DFT results

Formula & Symmetry & Functional & Result \\
\hline
MgVF6 & #5 & HSE06 & computed band gap 3.2 eV \\
Mg5TiIr6 & #71 & r2SCAN & elastic constant (C11) 304 GPa; elastic constant (C12) 125 GPa; elastic constant (C13) 88.0 GPa; elastic constant (C22) 256 GPa; elastic constant (C23) 124 GPa; elastic constant (C33) 305 GPa \\
C9H12Cu2N8O3 & #2 & HSE06 & computed least direct gap 3.98 eV \\
MgIn2Ga2 & #127 & r2SCAN & formation energy 0.0 eV/atom \\
SrRh6Ga12 & #166 & r2SCAN & field gradient Vzz (Sr) -0.45 ×10²¹ V/m²; field gradient's asymmetry (Sr) 0.00; quadrupole coupling size (Sr) 3.31 MHz; highest NQR line (Sr) 0.552 MHz; field gradient Vzz (Rh) -2.62 ×10²¹ V/m²; field gradient's asymmetry (Rh) 0.89 \\
La5Ir2In & #140 & r2SCAN & field gradient Vzz (In) -6.37 ×10²¹ V/m²; field gradient's asymmetry (In) 0.00; quadrupole coupling size (In) 119 MHz; highest NQR line (In) 19.8 MHz \\
Ni2HfSnO6 & #146 & r2SCAN+U & mean Bader basin volume (Ni) 9.0 Å³; mean Bader basin volume (Hf) 10.0 Å³; mean Bader basin volume (Sn) 9.9 Å³; mean Bader basin volume (O) 12.2 Å³ \\
Y4Ta2Al3C3 & #15 & r2SCAN & resistivity times mean free path along worst axis 85.5 ×10⁻¹⁶ Ω m² \\